{"formula": "monoclinic AsSc3Te3", "sg": "P2_1/m", "case": "Se on the As site, 1 out of 4", "xc": "DFT-r2SCAN", "substitution energy E_sub [eV]": -0.74}
{"formula": "cubic AlSnV6", "sg": "Pm-3", "case": "Si on the Al site, 1 out of 4", "xc": "PET-OMat-S (machine-learned potential)", "substitution energy E_sub [eV]": -1.22}
{"formula": "LuPtAl", "sg": "Pnma", "case": "Zr substituting for Lu, 1 in 8", "xc": "MACE-MPA-0 (machine-learned potential)", "substitution energy E_sub [eV]": 0.50}
{"formula": "La6Ir2CoAu", "sg": "R3", "case": "Pd substituting for Au, 1 in 4", "xc": "DFT-PBEsol", "substitution energy E_sub [eV]": -0.08}
{"formula": "trigonal CuGa2Zr6", "sg": "P31m", "case": "Sn on the Ga site, 1 out of 12", "xc": "DFT-PBEsol", "substitution energy E_sub [eV]": -0.18}
{"formula": "monoclinic Cd2MgS7Zn4", "sg": "Cm", "case": "Cl on the S site (site 6 of 7), 1 out of 14", "xc": "DFT-r2SCAN", "substitution energy E_sub [eV]": 1.30}
{"formula": "hexagonal diamond Si", "sg": "P63/mmc", "case": "Te substituting for Si, 1 in 72", "xc": "r²SCAN+rVV10", "remark": "doubtful", "substitution energy E_sub [eV]": 1.95}
{"formula": "triclinic AsCdGePSn", "sg": "P1", "case": "Te on the As site, 1 out of 7", "xc": "r²SCAN+SOC", "remark": "doubtful: it includes the strain energy of another functional's geometry", "substitution energy E_sub [eV]": 0.42}
{"formula": "cubic Hf3N4", "sg": "I-43d", "case": "Ni on the Hf site, 1 out of 12", "xc": "r²SCAN+rVV10", "substitution energy E_sub [eV]": 7.37}
{"formula": "monoclinic CdCu2S2Se2Si", "sg": "C2", "case": "Zn on the Cd site, 1 out of 4", "xc": "PET-OMat-S+D3(BJ) (machine-learned potential)", "substitution energy E_sub [eV]": -0.12}
{"formula": "cubic Be3Te4Zn", "sg": "P-43m", "case": "Sb on the Te site, 1 out of 32", "xc": "DFT-HSE06", "remark": "doubtful: the cell isn't fully relaxed", "substitution energy E_sub [eV]": 2.12}
{"formula": "rhombohedral BY", "sg": "R-3m", "case": "Ga on the B site, 1 out of 14", "xc": "SCAN+rVV10", "remark": "doubtful: it includes the strain energy of another functional's geometry", "substitution energy E_sub [eV]": 0.58}